francisite (BiCu3Se2O8Cl) by HSEsol (remark: doubtful) => calculated largest Eg near the Fermi energy 2.985 eV
ReSTe (#160), 2D form, number of layers: 2 by PBEsol (remark: doubtful) => electron work function 4.64 eV
GaInAsSb(11-20) (#160), thickness t = 4.3 Å by LDA => average nearest-neighbour interatomic distance 2.500 Å, z_max − z_min of the slab's atomic positions 3.102 Å, separation of the closest pair of atoms 2.393 Å
Ge2Si3 (Cm), Sb substituting for Si (site 4 of 6), 1 in 18 by PBE => calculated largest Eg near the Fermi energy 0.517 eV, calculated gap between the highest occupied and lowest unoccupied levels 0.000 eV